Calculated properties

| crystal | space group | system | method | remark | result |
|---|---|---|---|---|---|
| ScPb₂SbO₆ | Imm2 | -2.4% biaxial strain in (100), no Poisson relaxation | AM05 | - | computed energy band gap 2.79 eV |
| AlTaS₂Se₂ | Pm | - | PBE+D3(BJ) | - | volume per atom 20.6 Å3/atom |
| NaBiS2 | R-3m | - | DFT (LDA) | - | conduction-band effective mass 0.22 m0 |
| anti-Ruddlesden-Popper Sr₄Sb₂O | - | applied [100]–[001] shear of +6.75% | HSE06@PBE | - | computed energy band gap 1.49 eV |
| Ti3Ir3GeSi2 | P-6 | - | DFT (LDA) | - | average DOS within approximately ±0.2 eV of the Fermi level 0.721 states/eV per atom |
| PtAu₂CoSi₄ | Pm | lattice fixed to that of PtPd₂CoSi₄ | DFT-PBEsol | - | computed energy band gap 0.00 eV |
| PtCo3GeSi3 | Pm | - | DFT-r2SCAN | - | total density of states (TDOS) at E_F 0.261 states/eV per atom |
| Mn₂SeTe | P2/m | uniaxial strain ε = +1.5% along [001] | DFT-PBE | - | maximum local spin moment 4.077 μ_B; E_strained − E_unstrained 1.263 meV atom⁻¹; σ_uniaxial (tensile > 0) 1.434 GPa |
| BaSrHfZrO6 | Pmmm | -0.5% uniaxial strain along [001] | DFT-PBEsol | - | conduction-band effective mass 0.48 m0 |
| NiSn2O5 | Cmcm | - | PBE+U | - | unit cell dimension a 4.041 Å; b 10.38 Å; c lattice constant 10.23 Å |
| WCSe | - | nanosheet, +0.75% in-plane biaxial strain | DFT-PBEsol | - | work function Φ 4.11 eV |
| YAlN₂ | P4/mmm | - | DFT-PBE | - | min. optical phonon freq. at Γ (imag. as negative) -298.1 cm^-1 |
| cubic sodium selenoantimonate | I-43m | +2% biaxial strain in (001), no Poisson relaxation | MACE-MPA-0 (machine-learned potential) | - | min. optical phonon freq. at Γ (imag. as negative) 36.96 cm^-1 |
| Rh₂Cu₃Al₃ | P-6m2 | - | DFT-PBE | - | volume per atom 14.6 Å3/atom |
| Co3Ni2Si10 | R-3m | -3% uniaxial strain along [1-100] | PET-OMat-S (machine-learned potential) | - | E_strained − E_unstrained 6.236 meV atom⁻¹; σ_uniaxial (tensile > 0) -5.148 GPa |
| MnCoPd₃Ni₃ | Pmm2 | - | SevenNet-l3i5 (machine-learned potential) | - | volume per atom 12.9 Å3/atom |
| SnSi₄C₅ | P3m1 | ε_biax = +0.75% in the (0001) plane | SevenNet-l3i5 (machine-learned potential) | - | E_strained − E_unstrained 1.930 meV atom⁻¹; average of the two in-plane principal stresses (tension taken as positive) 3.517 GPa |
| Ge₇Si₅ | R3 | - | DFT (LDA) | doubtful: the gap is so narrow that the bands may be inverted | harmonic mean of the directional hole effective masses 0.136 m0 |
| CdSn₅S₆ | Pm | ε_biax = +0.75% in the (010) plane | rVV10 | - | volume per atom 25.4 Å3/atom |
| WSnS₂Te₂ | Cm | - | rev-vdW-DF2 | doubtful: it includes the strain energy of another functional's geometry | E_form -0.21 eV per atom |
| Bi₂TaNbO₈ | Pm | uniaxial strain ε = +3% along [100] | rSCAN | - | computed E_g^dir 2.872 eV |
| KScHf₂O₆ | Amm2 | pressure: 10 GPa | DFT-PBE | - | volume per atom 13.2 Å3/atom |
| Li₂PbTiO₄ | I-4m2 | pressure: 2 GPa | LDA+U | doubtful | conduction-band effective mass 0.88 m0 |
| TiMoRu₃Co₃ | Pm | - | SevenNet-l3i5 (machine-learned potential) | - | E_form -0.15 eV per atom |